First-principles data

Task: estimate the PBE result for GeZrO4 (Cmmm).
Answer: lattice constant a 6.599 Å, lattice constant b 6.742 Å, lattice constant c 3.080 Å, density 5.523 g/cm³, mean distance to the nearest neighbour 1.964 Å and shortest distance between two atoms 1.921 Å

Task: estimate the LDA result for TiHf2NbO8 (C2/m, #12).
Answer: lattice constant a 9.460 Å, lattice constant b 6.167 Å and lattice constant c 4.731 Å